First-principles data

With DFT-r2SCAN, we obtain for Zn3SSeTe (space group P3m1) a lattice constant a of 4.046 Å and a lattice constant c of 19.91 Å.
Calculations on CoNiAl2 (space group P4/mmm, #123) with DFT-PBEsol yield a lattice constant a of 2.824 Å, a lattice constant c of 5.766 Å, a density of 6.196 g/cm³, a mean distance to the nearest neighbour of 2.457 Å and a mean distance from Al to its 8 nearest neighbours of 2.463 Å.